Simulation summary

| Crystal | Case | Theory | Remark | ΔG(separated reactants → product complex) at 25 °C [kJ mol⁻¹] |
|---|---|---|---|---|
| aqueous cleavage of the In-O bond of [In(OH)3-OSi(OH)3]⁻ (a cluster model of a silicate of In) by F⁻ | plus 3 explicit H2O, etchant conc. 1 M, route beginning with attachment of the incoming group to the metal | LC-ωPBE-D3(BJ)/SMD//B3LYP-D4 | this method missed its lab check; continuum solvation is poor at so high a charge; includes the metal's uptake of water; the metal may hold too few waters; forms with a further bridge, which can be much lower, were left out | 29.9 |
| the aqueous cleavage of the Si-Si bond of SiH-Si across the dimer of a nine-atom cage cut from Si(100) and capped with H (a cluster model of silicon) by F⁻ | 3 further explicit waters, etchant at 1 mol/L, associative path | PBE0-D3(BJ)/SMD//B3LYP-D4 | this method missed its lab check | 4.5 |
| aqueous cleavage of the Si-C bond of Si(OH)3-C≡CH (a cluster model of a low-k film, as made or after a plasma) by F⁻ | associative attack at 1 molar etchant, with 3 more water molecules included explicitly | ωB97M-V/SMD//B3LYP-D4 | this method missed its lab check | -30.8 |
| F⁻-induced Si-Ge bond rupture with NH₄⁺ present in the Si(GeH₃)(OH)₂-GeH₃ cluster model of SiGe in aqueous media | 3 additional explicit water molecules, 1 M preassociated etchant, associative pathway | PBE0-D3(BJ)/SMD//B3LYP-D4 | this method missed its lab check | -64.7 |
| the aqueous cleavage of the Si-O bond of Si(OH)3-OSiH3 (a cluster model of SiO2) by water (helped by H3PO4) | 3 further explicit waters, etchant at 1 mol/L, associative path | ωB97M-V/SMD//B3LYP-D4 | this method missed its lab check | 24.0 |
| attack by the O atom of aqueous NH₂OH on SiO₂ (modeled by the SiF₃-OSi(OH)₃ cluster) with rupture of the Si–O bond | associative attack at 1 molar etchant, with 3 more water molecules included explicitly | LC-ωPBE-D3(BJ)/SMD//B3LYP-D4 | this method missed its lab check | -14.3 |
| scission of the Si-N bond of Si(OH)₂F-NHSiH₃ (a Si3N4 model cluster) by HF₂⁻ in aqueous solution | associative attack at 1 molar etchant, with 3 more water molecules included explicitly | ωB97M-V/SMD//B3LYP-D4 | this method missed its lab check | -41.8 |
| aqueous HF + HCl etch step that breaks the Si-O bond of the SiO₂ model cluster Si(OSiH₃)(OH)₂-OSiH₃ | 3 additional explicit water molecules, 1 M preassociated etchant, associative pathway | ωB97M-V/C-PCM//B3LYP-D4 | this method missed its lab check | 11.5 |
| Ge–O bond breaking by HCl(aq) in the oxide of SiGe modeled as a Ge(OH)₃-OSiH₃ cluster | 3 additional explicit water molecules, 1 M preassociated etchant, associative pathway | DLPNO-CCSD(T)/CBS//B3LYP-D4 plus ωB97M-V/SMD solvation | this method missed its lab check | 9.1 |
| aqueous cleavage of the Si-N bond of Si(OH)2-NH in the ring Si(OH)2NH(SiH2NH)3 (a cluster model of silicon nitride) by water | associative reaction in pure water with 3 more waters included explicitly | LC-ωPBE-D3(BJ)/SMD//B3LYP-D4 | this method missed its lab check | -8.7 |
| aqueous-phase scission of the yttrium–oxygen bond in YCl₂(H₂O)-OY(OH)₂(H₂O) (a molecular model for Y₂O₃) by H₃PO₄ | plus 3 explicit H2O, etchant conc. 1 M, route beginning with attachment of the incoming group to the metal | ωB97M-V/C-PCM//B3LYP-D4 | this method missed its lab check; includes the metal's uptake of water; the metal may hold too few waters; forms with a further bridge, which can be much lower, were left out | -180.5 |
| aqueous cleavage of the Hf-O bond of Hf(OH)3-OZr(OH)3 (a cluster model of doped or mixed HfO2) by F⁻ | plus 3 explicit H2O, etchant conc. 1 M, route beginning with attachment of the incoming group to the metal | LC-ωPBE-D3(BJ)/SMD//B3LYP-D4 | this method missed its lab check; includes the metal's uptake of water; the metal may hold too few waters; forms with a further bridge, which can be much lower, were left out | -66.8 |
| the aqueous cleavage of the Si-O bond of Si(OH)F2-OSi(OH)3 (a cluster model of SiO2) by HF with H3O⁺ | 3 further explicit waters, etchant at 1 mol/L, its parts already together, associative path | r2SCAN-D4/SMD//B3LYP-D4 | this method missed its lab check | 21.2 |
| Ga-P bond oxidation in an aqueous medium with H₂O₂ as the oxidizing agent (GaP represented by a GaCl₂(H₂O)-PH₂ cluster) | 3 extra explicit H2O, [etchant] = 1 M, multistep oxidation pathway | ωB97M-V/C-PCM//B3LYP-D4 | this method missed its lab check; includes the metal's uptake of water; the metal may hold too few waters | -341.8 |
| H₃PO₄-promoted aqueous-phase hydrolysis of the Si-N linkage in the Si(NH₂)₃-N(CH₃)₂ cluster representing SiCN | associative attack at 1 molar etchant, with 3 more water molecules included explicitly | PBE0-D3(BJ)/SMD//B3LYP-D4 | this method missed its lab check | -155.9 |
| the aqueous cleavage of the Si-N bond of Si(NH2)3-NHSiH3 (a cluster model of silicon nitride) by HF | 3 further explicit waters, etchant at 1 mol/L, associative path | LC-ωPBE-D3(BJ)/SMD//B3LYP-D4 | this method missed its lab check | -76.1 |
| the aqueous cleavage of the In-P bond of In(OH)2(H2O)-PH2 (a cluster model of InP) by HF | no further explicit waters, etchant at 1 mol/L, a path on which the metal first binds the new group | LC-ωPBE-D3(BJ)/SMD//B3LYP-D4 | this method missed its lab check; includes the metal's uptake of water; the metal may hold too few waters | -3.5 |
| Ti-O bond-breaking reaction in wet etching of Ti silicate by aqueous HF (cluster model Ti(OH)₃-OSi(OH)₃) | plus 3 explicit H2O, etchant conc. 1 M, route beginning with attachment of the incoming group to the metal | ωB97M-V/C-PCM//B3LYP-D4 | this method missed its lab check; includes the metal's uptake of water; the metal may hold too few waters; forms with a further bridge, which can be much lower, were left out | 1.7 |
| aqueous cleavage of the Si-N bond of Si(OPO(OH)2)(OH)2-NHSiH3 (a cluster model of nitride in phosphoric acid) by HF2⁻ | associative attack at 1 molar etchant, with 3 more water molecules included explicitly | ωB97M-V/SMD//B3LYP-D4 | this method missed its lab check | -71.9 |
| aqueous cleavage of the Si-O bond of SiF3-OB(OH)3⁻ (a cluster model of borosilicate glass) by water | associative reaction in pure water with 3 more waters included explicitly | LC-ωPBE-D3(BJ)/SMD//B3LYP-D4 | this method missed its lab check | 0.6 |
| the aqueous cleavage of the Si-N bond of Si(NH2)F2-N(SiH3)2 (a cluster model of silicon nitride) by HF2⁻ | 3 further explicit waters, etchant at 1 mol/L, associative path | r2SCAN-D4/SMD//B3LYP-D4 | this method missed its lab check | -107.3 |
| Si–Si bond scission in SiH(SiH₃)₂-SiH₃ (Si cluster model) by aqueous F⁻ in the presence of NH₄⁺ | 3 additional explicit water molecules, 1 M preassociated etchant, associative pathway | PBE0-D3(BJ)/SMD//B3LYP-D4 | this method missed its lab check | 11.2 |
| aqueous-phase scission of the gallium–arsenic bond in GaCl₂(H₂O)-AsH₂ (a molecular model for GaAs) by H₃PO₄ | plus 3 explicit H2O, etchant conc. 1 M, route beginning with attachment of the incoming group to the metal | PBE0-D3(BJ)/SMD//B3LYP-D4 | this method missed its lab check; includes the metal's uptake of water; the metal may hold too few waters | -8.2 |
| reaction SiH₂(OH)-SiH(SiH₃)₂ + HF (Si-Si cleavage, aqueous, Si cluster model) | associative attack at 1 molar etchant, with 3 more water molecules included explicitly | LC-ωPBE-D3(BJ)/SMD//B3LYP-D4 | this method missed its lab check | -75.9 |